Simulation summary

| Compound | System | Theory | Remark | Result |
|---|---|---|---|---|
| a-TiO2 with an OH site density of 4.1 sites/nm² | reaction O-H* + Ru(EtCp)2 → O-Ru(EtCp)* + EtCpH (Ru(EtCp)2 = bis(ethylcyclopentadienyl)ruthenium) at a full inhibitor layer of 3-hexyne (bound by hexyne + H* → C6H11*; 2.7 per nm²), less one molecule per cell,, 1.46 nm² surface unit cell | rev-vdW-DF2//r2SCAN+rVV10 | not checked against measurements; an unconfirmed saddle; one patch of a glass that a learned potential made | TS energy relative to separated reactants 1.23 eV; surface reaction barrier starting from the adsorbed state 2.18 eV; TS energy on the inhibited surface relative to that on the uninhibited surface, each at its best site 0.77 eV |
| bare W(110) | reaction MoO2Cl2 → MoOCl2* + O* at a full inhibitor layer of acetic acid (bound by AcOH → C2H3O2* + ½ H2; 7.4 per nm²), 1.48 nm² cell | r2SCAN+rVV10 | not checked against measurements; from a constrained structure, not a true saddle; the inhibitors move aside, over an unknown barrier; the top may be a constrained point on the way into the layer | TS energy relative to separated reactants 1.42 eV; TS energy on the inhibited surface relative to that on the uninhibited surface, each at its best site 6.45 eV |
| a-HfO2 with an OH site density of 6.7 sites/nm² | reaction O-H* + Hf(MeCp)2Me2 → O-Hf(MeCp)Me2* + MeCpH (Hf(MeCp)2Me2 = dimethylbis(methylcyclopentadienyl)hafnium) at a full inhibitor layer of butanethiol (bound by BuSH + OH* → C4H9S* + H2O; 3.3 per nm²), 1.19 nm² surface unit cell | HSE06-D3(BJ)//r2SCAN+rVV10 | not checked against measurements; a higher saddle may lie on the way; a surface atom is drawn up, over an unknown barrier; an unconfirmed saddle; one patch of a glass that a learned potential made | TS energy relative to separated reactants 2.23 eV; surface reaction barrier starting from the adsorbed state 3.08 eV; TS energy on the inhibited surface relative to that on the uninhibited surface, each at its best site 2.40 eV |
| SiO2 in non-crystalline form | reaction Si-O + HBr → Si-Br + H-O of one molecule with one Si-O bond, for one representative 1.6 Å Si–O bond, attacked Si coordinated by 4 O, leaving O by 2 Si, Si–O–Si angle 165° | r2SCAN+rVV10 | barely checked against measurements; a learned potential made the glass; probably about 0.2 eV too low, to judge by coupled cluster on molecules; the attacked bond doesn't fully break | transition state energy ETS (referenced to the free gas and pristine glass) 1.77 eV; activation barrier ΔE‡ referenced to the molecule's most stable precursor state at the bond 2.22 eV |